Computed values

According to rev-vdW-DF2, CoH(PF3)4* on Co/Si-terminated CoSi(100) precovered with 6.4 Cl*/nm² (simulation cell of 1.56 nm² in the surface plane) has a longest Co-P bond length within the adsorbate of 2.07 Å, a longest F-P bond length within the adsorbate of 1.58 Å and a Co-H bond length within the adsorbate of 1.49 Å.